NbMnAuSnSi (space group #26) by DFT (r2SCAN) -> formation energy per atom -0.28 eV/atom
PNO5 (space group P21) by r2SCAN+rVV10 -> formation energy per atom -1.17 eV/atom
Ge4Se3S (space group Pmn21) by r2SCANh -> formation energy per atom -0.14 eV/atom
Sc2Ta2N (space group I4122) by DFT (r2SCAN) -> formation energy per atom -0.44 eV/atom